Calculated properties

Crystal  Case  Method  Remark  Result
interstitial H in amorphous InGaZnO4 (cooled at 3 K/ps)  168-atom sample no. 1, Fermi level at the conduction band minimum, against ½H2  HISS  a learned potential made the glass; not checked against measurements; includes a lasting rearrangement of the glass  ΔE_f of OH adjacent to two trapped electrons at its lowest-energy site (q = -1) -0.10 eV
interstitial H in amorphous In-Ga oxide (In:Ga = 3:1)  180-atom sample no. 7, Fermi level at the conduction band minimum, against ½H2  HISS  a learned potential made the glass; not checked against measurements; includes a lasting rearrangement of the glass  ΔE_f of OH adjacent to two trapped electrons at its lowest-energy site (q = -1) 0.15 eV
interstitial H in amorphous In-Hf-Zn oxide (In:Hf:Zn = 3:1:2)  145-atom sample no. 5, Fermi level at the conduction band minimum, against ½H2  HISS  a learned potential made the glass; not checked against measurements; includes a lasting rearrangement of the glass  ΔE_f of OH adjacent to two trapped electrons at its lowest-energy site (q = -1) -0.66 eV
interstitial H in amorphous In-Ga-Zn oxide (In:Ga:Zn = 2:1:1)  171-atom sample no. 5, Fermi level at the conduction band minimum, against ½H2  HSE06 (relaxed in HSE06)  a learned potential made the glass; not checked against measurements  formation energy of the charge -1 defect at its most stable site, with only hydrides counted in the -1 state 0.71 eV
interstitial H in amorphous In-Al-Zn oxide (In:Al:Zn = 3:1:2)  154-atom sample no. 2, Fermi level at the conduction band minimum, against ½H2  r²SCAN  a learned potential made the glass; not checked against measurements  formation energy of the energetically most favourable site, charge +1 -1.36 eV; formation energy of the charge -1 defect at its most stable site, with only hydrides counted in the -1 state 0.71 eV
interstitial H in amorphous In-Ga-Zn oxide (In:Ga:Zn = 2:2:1)  168-atom sample no. 2, Fermi level at the conduction band minimum, against ½H2  HSE06 (relaxed in HSE06)  a learned potential made the glass; not checked against measurements; includes a lasting rearrangement of the glass  ΔE_f of OH adjacent to two trapped electrons at its lowest-energy site (q = -1) -0.16 eV
interstitial H in amorphous In-Si-Zn oxide (In:Si:Zn = 3:1:2)  145-atom sample no. 2, Fermi level at the conduction band minimum, against ½H2  HISS  a learned potential made the glass; not checked against measurements  formation energy of the energetically most favourable site, charge +1 -0.80 eV; formation energy of the charge -1 defect at its most stable site, with only hydrides counted in the -1 state -0.09 eV
H at an interstitial site in amorphous In-Sn-Zn oxide (In:Sn:Zn = 4:1:1 at. ratio)  sample #4 (150 atoms), Fermi level at the CBM, relative to ½H₂  HSE06 (relaxed in HSE06)  a learned potential made the glass; not checked against measurements; includes a lasting rearrangement of the glass  ΔE_f of OH adjacent to two trapped electrons at its lowest-energy site (q = -1) 0.47 eV
H at an interstitial site in amorphous In-Ga-Sn oxide (In:Ga:Sn = 4:1:1 at. ratio)  sample #2 (155 atoms), Fermi level at the CBM, relative to ½H₂  HISS  a learned potential made the glass; not checked against measurements; includes a lasting rearrangement of the glass  ΔE_f of OH adjacent to two trapped electrons at its lowest-energy site (q = -1) -0.87 eV
interstitial H in amorphous In2O3 (in cells of 150 atoms)  sample #1 (150 atoms), Fermi level at the CBM, relative to ½H₂  HISS  a learned potential made the glass; not checked against measurements  formation energy of the energetically most favourable site, charge +1 -1.48 eV; formation energy of the charge -1 defect at its most stable site, with only hydrides counted in the -1 state 0.73 eV
H at an interstitial site in amorphous In-Ga-Zn oxide (In:Ga:Zn = 1:1:4 at. ratio)  sample #3 (156 atoms), Fermi level at the CBM, relative to ½H₂  HSE06 (relaxed in HSE06)  a learned potential made the glass; not checked against measurements  ΔE_f of OH adjacent to two trapped electrons at its lowest-energy site (q = -1) 0.41 eV